First-principles data

Calculations on Mn2Ga2Se5 [P-3m1] with r2SCAN+rVV10 yield an exfoliation energy per unit area of 16.3 meV Å⁻² and an exfoliation energy excluding the vdW contribution of 2.89 meV Å⁻². With r2SCAN+rVV10, we obtain for CrNbSe5 [P21/m] an exfoliation energy per unit area of 27.39 meV Å⁻².